Computed values

derived from the Bethe-Salpeter equation (on r²SCAN's bands) and from G0W0 with the Bethe-Salpeter equation (from r²SCAN) run on As9 Cl26 Sb1 (space group P1, triclinic) finished: ratio of the singlet–triplet gap ΔEST to the singlet exciton energy ES = 60 %